| compound | symmetry | system | functional | remark | result |
|---|---|---|---|---|---|
| HfNb3C4 | P-3m1 | - | r2SCAN meta-GGA | - | calculated density 9.11 g/cc; decomposition energy (negative if stable) 40 meV atom⁻¹; cohesive energy 7.74 eV/atom; DOS at the Fermi level 0.45 per eV per atom |
| MgNiO2 (magnesium nickel oxide) | No. 166 | temperature: 300 | Boltzmann equation in the hybrid HSE06 | without scattering by spins | orientationally averaged κ_ph at T = 300 K from the BTE with HSE06 force constants 23.98 W m⁻¹ K⁻¹; smallest principal value of the lattice thermal conductivity tensor at 300 K (HSE06) 20.8 W m⁻¹ K⁻¹; ratio of maximum to minimum directional lattice thermal conductivity at 300 K from the Boltzmann transport equation with HSE06 1.23 |